* monoclinic Pt₂SSe₃ (#8), atomically thin sheet, 1L nanosheet: rev-vdW-DF2 (remark: doubtful) CBM depth below vacuum 4.80 eV
* monoclinic SnGe₂SiO₈ (#12): PBE0 calculated widest gap in the density of states around EF 4.601 eV, calculated highest occupied to lowest unoccupied eigenvalue gap 4.601 eV
* monoclinic TiMoAl₆ (#12), neutral O interstitial defect, periodic cell with 24 atoms: r2SCAN+rVV10 mean density of states in a window of roughly ±0.4 eV centred on EF 0.300 states/eV per atom
* monoclinic Co₄GeSi₃ (#6): PBEsol D_calc 7.005 g/cm^3, avg. NN distance rNN 2.270 Å, lattice constant a 5.313 Å, lattice parameter b 2.929 Å, c lattice constant 5.980 Å, conventional unit-cell parameter β 90.09 °
* double perovskite strontium zinc tungstate(010) slab (#14), 8.5 Å thin film: PBEsol ionization potential 5.43 eV
* hexagonal diplatinum silicide (#189): PBEsol mean density of states in a window of roughly ±0.2 eV centred on EF 0.203 states/eV per atom
* CdZnGeO4 (Pmma): LDA atomic volume 11.4 A^3/atom
* In3As2Sb (P1), Mg substituting for In (site 4 of 6), 1 in 12: PBEsol substitution energy -0.05 eV
* Ba4HgCdSn2 (R-3m), (10-10) surface, 5.2 Å film: r2SCAN+rVV10 work function 2.31 eV
* orthorhombic TaNbN₂(100) slab (#44), 5.9 Å thin film: PBEsol specific surface energy 3.27 J m⁻²
* CoNi2Si6 (I4/mmm), (100) surface, 7.6 Å film: r2SCAN (remark: doubtful: it includes the strain energy of another functional's geometry) specific surface energy 1.60 J m⁻²
* MnNiTi2O6 (R3), neutral Ti-on-Mn antisite, 40-atom cell: rev-vdW-DF2 total spin magnetic moment of the cell 8.998 μ_B, max. atomic spin moment ms 4.221 μ_B